First-principles data

According to r²SCAN shifted to the HSE06 gap, K2BaP2O7 [R32] has a direct optical absorption onset E$_{onset}$ at 1 μm⁻¹ of 7.32 eV, a calculated absorption onset energy minus bandgap of 1.08 eV, a direct optical absorption onset E$_{onset}$ at 10 μm⁻¹ of 8.13 eV, an α$_{direct}$ at λ = 589 nm of 0.00 per μm and an ideal solar cell efficiency for a 0.5 μm thick absorber with direct absorption only of 0.0 %.